When tetragonal PdO is calculated with DFT-PBE, the bulk elastic modulus is 158 GPa.
We ran DFT-r2SCAN on rock-salt GaTe (Fm-3m) and found that its electron-phonon coupling constant λ is 0.766 and its average distance an electron travels between collisions at 300 K is 6.397 nm.